Task: estimate the HSE06 ΔSCF on r2SCAN+rVV10 geometries result for a surface O atom (bonded to 2 Si; 1.6 Å below the surface's top heavy atom; one of 14 alike) of am-SiO2 with a surface concentration of 4.1 Si-CH3 moieties per nm² (remark: its lab check passed, but had no case like this; one small patch, and a learned potential made the glass).
Answer: O 1s ionization potential (IP, relative to vacuum, aligned to one experimental line) 537.04 eV and O 1s chemical shift referenced to the substrate's own O 1s line -0.24 eV

Q: What does HSE06 ΔSCF on r2SCAN+rVV10 geometries give for an O atom (bonded to C, and to Hf of the surface; accepting an H bond from O) of intact adsorbed acetylacetone (enol) on clean m-HfO2(-111) (adsorption density 0.76 nm⁻²) (remark: its lab check passed, but had no case like this; at best metastable, as a reacted form is lower)?
A: The O 1s BE (vs. E_vac of the adsorbate-free surface, one-point calibration to experiment) is 536.59 eV and the O 1s chemical shift referenced to the substrate's own O 1s line is 1.10 eV.

Q: What does HSE06 ΔSCF on r2SCAN+rVV10 geometries give for a surface O atom (bonded to H and 2 Al; accepting an H bond from O, donating an H bond to Cl, donating an H bond to O; 2.5 Å below the adsorbate-free surface's top heavy atom) beside reacted ClF3 (split into ClFO (with O from the slab, with no bond to the surface) and 2 × F (on Al)) on am-Al2O3 with a surface OH concentration of 7.2 per nm² (adsorption density 0.90 nm⁻²) (remark: its lab check passed, but had no case like this; one small patch, and a learned potential made the glass; the surface is metastable, as it has a lower form; other products may be lower)?
A: The O 1s BE (vs. E_vac of the adsorbate-free surface, one-point calibration to experiment) is 538.24 eV and the O 1s chemical shift referenced to the substrate's own O 1s line is 2.25 eV.

Q: What does HSE06 ΔSCF on r2SCAN+rVV10 geometries give for an O atom (bonded to H and C; donating an H bond to O) of intact adsorbed HCOOH on bare amorphous InGaZnO4 (coverage 0.86 per nm²) (remark: its lab check passed, but had no case like this; one small patch, and a learned potential made the glass; at best metastable, as a reacted form is lower)?
A: The O 1s BE (vs. E_vac of the adsorbate-free surface, one-point calibration to experiment) is 539.84 eV and the O 1s chemical shift referenced to the substrate's own O 1s line is 3.79 eV.